Computed values

Pd4CuAl3 (No. 123), (110)-oriented surface, 6.4 Å film
functional: HSE06
density of states within about 0.2 eV of the Fermi energy: 0.277 states/eV per atom

Au5CuSn6 (No. 162), (10-10)-oriented surface, 6.4 Å film
functional: r2SCAN
density of states within about 0.2 eV of the Fermi energy: 0.545 states/eV per atom

Nb5Mo4 (No. 139)
functional: BEEF-vdW
density of states within about 0.2 eV of the Fermi energy: 0.664 states/eV per atom

Rh2B (No. 62), (010)-oriented surface, 7.5 Å film
functional: vdW-DF-cx
density of states within about 0.2 eV of the Fermi energy: 1.062 states/eV per atom

Sc4NiCu3 (No. 123)
functional: r2SCAN
density of states within about 0.2 eV of the Fermi energy: 0.681 states/eV per atom

LaAu4AgGa2 (No. 166), (11-20)-oriented surface, 11.1 Å film
functional: r2SCAN+D4
remark: doubtful
density of states within about 0.2 eV of the Fermi energy: 0.406 states/eV per atom

Y3CoTe (No. 11), (010)-oriented surface, 3.9 Å film
functional: vdW-DF-cx
density of states within about 0.2 eV of the Fermi energy: 0.996 states/eV per atom

Sc2Au2Zn3, (100) thin film, about 9 Å thick (on the ordered crystal's own axes)
functional: r2SCAN
density of states within about 0.2 eV of the Fermi energy: 0.695 states/eV per atom

TiCrAs (P-62m), (10-10) surface, 5.7 Å film
functional: PBEsol
density of states within about 0.2 eV of the Fermi energy: 0.677 states/eV per atom
spin polarization P close to the Fermi level: -22.15 %
largest local magnetic moment (spin contribution): 2.174 Bohr magnetons

Fr2NbBr6 (No. 225), (110)-oriented surface, 3.8 Å film
functional: PBEsol
density of states within about 0.2 eV of the Fermi energy: 1.624 states/eV per atom

BaSrZnAl (No. 160), (11-20)-oriented surface, 6.7 Å film
functional: HSE06
density of states within about 0.2 eV of the Fermi energy: 0.939 states/eV per atom

Fe2Co2Ni (No. 160), (11-20)-oriented surface, 4.9 Å film
functional: HSE06
density of states within about 0.2 eV of the Fermi energy: 0.181 states/eV per atom
spin polarization P close to the Fermi level: -3.45 %
largest local magnetic moment (spin contribution): 3.370 Bohr magnetons

Sc2Mn2Ga2C (No. 12), (100)-oriented surface, 13.0 Å film
functional: HSE06
density of states within about 0.2 eV of the Fermi energy: 0.352 states/eV per atom
spin polarization P close to the Fermi level: 24.14 %
largest local magnetic moment (spin contribution): 3.902 Bohr magnetons

ScTi2Ga4 (No. 139)
functional: r2SCAN
density of states within about 0.2 eV of the Fermi energy: 0.700 states/eV per atom

CaScTaIr2 (No. 119)
functional: HSE06
density of states within about 0.2 eV of the Fermi energy: 0.533 states/eV per atom

Ti5RhCo4 (No. 123)
functional: r2SCAN
density of states within about 0.2 eV of the Fermi energy: 0.713 states/eV per atom
spin polarization P close to the Fermi level: 53.03 %
largest local magnetic moment (spin contribution): 1.387 Bohr magnetons